With r2SCAN+rVV10, we obtain for the etch step (*Si)(*SiH)2Si• + CH3Cl(g) → (*Si)(*SiH)2SiCl + CH3(g) (the dangling bond taking Cl from CH3Cl) on (110)-oriented silicon in which every top surface atom carries one H atom (computational cell spanning 1.25 nm² in the surface plane) a length of the newly formed Si–Cl bond in the product of 2.09 Å.